Calculated properties

compound & space group & case & method & remark & result \\
\hline
alpha-gallium nitride & - & manganese–zinc defect pair (Mn$_{\mathrm{Ga}}$–Zn$_{\mathrm{Ga}}$), ground-state configuration in each charge state & HSE06 hybrid DFT & not checked against measurements & lowest principal elastic dipole moment at charge -1 and E$_F$ = E$_v$ (positive sign: defect expands the lattice) 0.6 eV; intermediate principal value of the elastic dipole tensor (positive = expansive) for charge state -1, Fermi level at the VBM 5.7 eV; highest elastic dipole principal value for the defect with charge -1, Fermi level at the top of the valence band (expansion positive) 5.9 eV \\
4H-silicon carbide & P6$_3$mc & beryllium–chlorine defect pair (Be$_{\mathrm{Si}}$–Cl$_{\mathrm{C}}$), ground-state configuration in each charge state & HSE06 hybrid DFT & not checked against measurements & lowest principal elastic dipole moment at charge +1 and E$_F$ = E$_v$ (positive sign: defect expands the lattice) 6.6 eV; intermediate principal value of the elastic dipole tensor (positive = expansive) for charge state +1, Fermi level at the VBM 11.1 eV; highest elastic dipole principal value for the defect with charge +1, Fermi level at the top of the valence band (expansion positive) 11.7 eV \\
HfO2 & Pca21 & F on O's site next to Zr on Hf's site, in its lowest form at each charge & r2SCAN meta-GGA & not checked against measurements & lowest principal elastic dipole moment at charge +1 and E$_F$ = E$_v$ (positive sign: defect expands the lattice) -2.0 eV; intermediate principal value of the elastic dipole tensor (positive = expansive) for charge state +1, Fermi level at the VBM 2.5 eV; highest elastic dipole principal value for the defect with charge +1, Fermi level at the top of the valence band (expansion positive) 4.0 eV \\
corundum (alumina) & - & zinc–zirconium defect pair (Zn$_{\mathrm{Al}}$–Zr$_{\mathrm{Al}}$), ground-state configuration in each charge state & HSEsol & not checked against measurements & lowest eigenvalue of the elastic dipole tensor in charge state 0 (positive for lattice expansion) 21.2 eV; intermediate eigenvalue of the elastic dipole tensor in charge state 0 (positive for lattice expansion) 27.9 eV; largest principal value of the elastic dipole tensor in charge state 0 (positive for lattice expansion) 27.9 eV \\
ordered Hf$_{0.5}$Zr$_{0.5}$O$_2$ & Pc & nitrogen–scandium defect pair (N$_{\mathrm{O}}$–Sc$_{\mathrm{Hf}}$), chemically ordered alloy, most stable configuration at every charge state & DD-r2SCAN & not checked against measurements & lowest principal elastic dipole moment at charge +2 and E$_F$ = E$_v$ (positive sign: defect expands the lattice) -1.5 eV; intermediate principal value of the elastic dipole tensor (positive = expansive) for charge state +2, Fermi level at the VBM 5.8 eV; highest elastic dipole principal value for the defect with charge +2, Fermi level at the top of the valence band (expansion positive) 11.5 eV \\
zircon-type ZrSiO$_4$ & - & aluminum–vacancy defect pair (Al$_{\mathrm{Si}}$–Vac$_{\mathrm{O}}$), ground-state configuration in each charge state & HSE06 hybrid DFT & the supercell may bias an open shell's anisotropy; not checked against measurements & lowest principal elastic dipole moment at charge +2 and E$_F$ = E$_v$ (positive sign: defect expands the lattice) 2.8 eV; intermediate principal value of the elastic dipole tensor (positive = expansive) for charge state +2, Fermi level at the VBM 4.6 eV; highest elastic dipole principal value for the defect with charge +2, Fermi level at the top of the valence band (expansion positive) 16.9 eV \\
α-quartz SiO2 & P3221 & S on O's site next to S on O's site, in its lowest form at each charge & HSE06 hybrid DFT & depends on the cell's size; not checked against measurements & lowest principal elastic dipole moment at charge +2 and E$_F$ = E$_v$ (positive sign: defect expands the lattice) -6.6 eV; intermediate principal value of the elastic dipole tensor (positive = expansive) for charge state +2, Fermi level at the VBM 1.5 eV; highest elastic dipole principal value for the defect with charge +2, Fermi level at the top of the valence band (expansion positive) 11.4 eV \\
3C-gallium phosphide & - & silicon–vacancy defect pair (Si$_{\mathrm{Ga}}$–Vac$_{\mathrm{Ga}}$), ground-state configuration in each charge state & r2SCAN meta-GGA & not checked against measurements & lowest principal elastic dipole moment at charge -2 and E$_F$ = E$_v$ (positive sign: defect expands the lattice) -9.8 eV; intermediate principal value of the elastic dipole tensor (positive = expansive) for charge state -2, Fermi level at the VBM -9.2 eV; highest elastic dipole principal value for the defect with charge -2, Fermi level at the top of the valence band (expansion positive) -8.0 eV \\